wurtzite ZnO (space group P63mc), vacancy of O next to a vacancy of O, charge +1, spin 1/2, about C1 symmetry, nucleus: Zn with 3 O at 1.94 to 1.95 Å, with the most spin / r2SCAN on HSE06 geometries (remark: this charge is never the stable one) / eQV_zz/h (⁶⁷Zn): 38.2 MHz / net unpaired spin inside the atomic Voronoi polyhedron: 0.175 electrons